Calculated properties

- YB2C2 (P4/mbm): PBE magnetic moment 0.00 μB/atom
- hexagonal LuPtIn (P-62m): r2SCAN magnetic moment 0.00 μB/atom
- Cs2HfCl6 (Fm-3m): HSEsol magnetic moment 0.00 μB/atom
- rhombohedral ThPt5Si (R-3m): r2SCAN magnetic moment 0.00 μB/atom